Task: estimate the rVV10 result for a two-dimensional (2D) nanosheet of GeS in P3m1, No. 156 (1 monolayer).
Answer: nearest-neighbor distance averaged over all atoms 2.436 Å, height difference Δz between the highest and lowest atoms 1.355 Å and lattice parameter along the a axis 3.507 Å

Q: What does HSE06 hybrid DFT give for a (010)-oriented GaAlS2Se surface in Cm, No. 8 (11.2 Å thick layer)?
A: The nearest-neighbor distance averaged over all atoms is 2.251 Å, the z_max − z_min of the slab's atomic positions is 10.70 Å and the shortest interatomic distance d_min is 2.155 Å.

Q: What does r2SCAN meta-GGA give for the (100) surface of YRh2Sn in I4/mmm (6.7 Å film)?
A: The nearest-neighbor distance averaged over all atoms is 2.743 Å, the z_max − z_min of the slab's atomic positions is 4.816 Å and the shortest interatomic distance d_min is 2.635 Å.

Task: estimate the r2SCAN meta-GGA result for a (110)-oriented ordered HgSe0.5Te0.5 surface in I-42d, No. 122 (9.0 Å thick layer).
Answer: nearest-neighbor distance averaged over all atoms 2.658 Å, z_max − z_min of the slab's atomic positions 7.415 Å and shortest interatomic distance d_min 2.607 Å

Task: estimate the r2SCAN meta-GGA result for a (110)-oriented L21-TiNi2Al surface (6.2 Å thick layer).
Answer: nearest-neighbor distance averaged over all atoms 2.452 Å, z_max − z_min of the slab's atomic positions 4.212 Å and shortest interatomic distance d_min 2.399 Å

Task: estimate the r2SCAN meta-GGA result for a (010)-oriented Ti2HfMoC4 surface in C2/m, No. 12 (7.7 Å thick layer).
Answer: nearest-neighbor distance averaged over all atoms 2.088 Å, z_max − z_min of the slab's atomic positions 6.357 Å and shortest interatomic distance d_min 2.022 Å

Q: What does r2SCAN meta-GGA give for the (100) surface of BaIr2BAs in I4mm (7.9 Å film)?
A: The nearest-neighbor distance averaged over all atoms is 2.365 Å, the z_max − z_min of the slab's atomic positions is 7.003 Å and the shortest interatomic distance d_min is 2.004 Å.

Q: What does r2SCAN meta-GGA give for a (110)-oriented ScPtAgIn surface in F-43m, No. 216 (11.6 Å thick layer)?
A: The nearest-neighbor distance averaged over all atoms is 2.783 Å, the z_max − z_min of the slab's atomic positions is 9.829 Å and the shortest interatomic distance d_min is 2.674 Å.

Q: What does r2SCAN meta-GGA give for a (10-10)-oriented SrNiCu2 surface in R-3m, No. 166 (3.6 Å thick layer)?
A: The nearest-neighbor distance averaged over all atoms is 2.460 Å, the z_max − z_min of the slab's atomic positions is 3.698 Å and the shortest interatomic distance d_min is 2.247 Å.

Task: estimate the GGA-PBEsol result for a (010)-oriented slab of Fe5Ni (film thickness ~15 Å, {110}-oriented with respect to the parent cubic axes, Mn in place of the outermost Fe) (remark: doubtful).
Answer: nearest-neighbor distance averaged over all atoms 2.393 Å, height difference Δz between the highest and lowest atoms 13.43 Å and shortest interatomic distance between a substituted site and the remainder of the film 2.394 Å

Task: estimate the HSE06 hybrid DFT result for a (001)-oriented VOF surface in P41212, No. 92 (4.6 Å thick layer).
Answer: nearest-neighbor distance averaged over all atoms 1.865 Å, z_max − z_min of the slab's atomic positions 3.040 Å and shortest interatomic distance d_min 1.747 Å

Task: estimate the r2SCAN meta-GGA result for a (100)-oriented Cu3Sn surface in I4/mmm, No. 139 (9.6 Å thick layer).
Answer: nearest-neighbor distance averaged over all atoms 2.597 Å, z_max − z_min of the slab's atomic positions 8.280 Å and shortest interatomic distance d_min 2.516 Å

Q: What does HSE06 hybrid DFT give for a (100)-oriented GaTaO4 surface in C2/m, No. 12 (18.0 Å thick layer)?
A: The nearest-neighbor distance averaged over all atoms is 1.880 Å, the z_max − z_min of the slab's atomic positions is 17.92 Å and the shortest interatomic distance d_min is 1.747 Å.

Task: estimate the r2SCAN+rVV10 result for a sheet of Ge2BiSb3Te8 in Pm (2 layers).
Answer: nearest-neighbor distance averaged over all atoms 2.954 Å, height difference Δz between the highest and lowest atoms 25.34 Å and mean spacing of neighbouring layers 14.22 Å

Task: estimate the GGA-PBEsol result for a (100) film of TiCo2Al2 (about 11 Å thick, with Ru for the outermost Al).
Answer: nearest-neighbor distance averaged over all atoms 2.425 Å, height difference Δz between the highest and lowest atoms 10.03 Å and shortest interatomic distance between a substituted site and the remainder of the film 2.338 Å

Q: What does r2SCAN meta-GGA give for a (010)-oriented Hf3Rh2PdGaAl2 surface in Amm2, No. 38 (6.2 Å thick layer)?
A: The nearest-neighbor distance averaged over all atoms is 2.634 Å, the z_max − z_min of the slab's atomic positions is 4.621 Å and the shortest interatomic distance d_min is 2.590 Å.